r2SCAN predicts that HgNa₄P₂ (R3̄m) has an orientation-averaged phonon thermal conductivity at room temperature of 2.272 W m⁻¹ K⁻¹, a basal-plane (⊥ c) lattice thermal conductivity at room temperature of 2.426 W m⁻¹ K⁻¹, a κL,c(300 K) of 1.965 W m⁻¹ K⁻¹ and an average lattice thermal conductivity of the isotopically pure crystal at room temperature of 2.276 W m⁻¹ K⁻¹.